First-principles data

| Formula | Symmetry | Case | Method | Remark | Result |
|---|---|---|---|---|---|
| Sc15W8Ru24N12 | P-3 | - | DFT (r2SCAN) | the magnetic order is undecided | magnetic moment 0.0 μB/atom |
| TaRhGe | F-43m | - | r²SCAN+rVV10 | - | magnetic moment 0.0 μB/atom |
| Li4ScZn12Al12 | I-43m | - | DFT (r2SCAN) | - | formation energy -0.2 eV/atom |
| Nb2Si2P5 | R3m | - | r²SCAN+D4 | - | shear modulus 41 GPa; Young's modulus 99 GPa |
| CdZnSi2As4 | I-4 | - | DFT (r2SCAN) | - | theoretical Kane energy of the transition across the least direct gap 4.45 eV |
| Nb3Sb2Te5 | I-43m | temperature: 600, bands: hse06, carriers: holes, doping: 19 | perturbation theory (r²SCAN) | - | electronic permittivity, as AMSET was given it 21.5 |
| ZnGa2GeAs4 | I-4 | temperature: 300 | Boltzmann equation in r²SCAN+rVV10 | - | mean lattice thermal conductivity in r2SCAN with dispersion forces at 300 K 27.7 W/(m K); lattice thermal conductivity in its worst direction at 300 K by the Boltzmann equation in r2SCAN 26.21 W/(m K); ratio of the best direction's lattice thermal conductivity to the worst's at 300 K by the Boltzmann equation in r2SCAN 1.08; mean width of the phonons, as a share of their frequency, at 300 K by the Boltzmann equation in r2SCAN 0.62 %; share of the lattice thermal conductivity that is tunnelling between modes at 300 K by the Boltzmann equation in r2SCAN 0.53 % |
| LaZn10Al | I41/amd | - | DFT (r2SCAN) | - | volume 16 Å³/atom |
| Li3Sb | Fm-3m | temperature: 600, bands: hse06, doping: 21 | r²SCAN's bands fitted to HSE06's (with spin-orbit coupling) | - | band gap of the bands used, in HSE06 with spin-orbit coupling, negative for an overlap 0.98 eV |
| Dy2MgPd2 | P4/mbm | - | DFT (r2SCAN) | - | volume 22 Å³/atom |
| KBa2CrNbReO9 | P3m1 | double counting: following, bands: r2scan, kelvin: 600 | r²SCAN+DMFT at 600 K | - | resistivity's change with a tenth of the assumed scattering rate 45 %; paramagnet's electronic thermal conductivity at 600 K by DMFT 4.0 W/(m K) |
| SrCa3Sb4S8F4 | P1 | - | r²SCAN+rVV10 | - | volume 21 Å³/atom |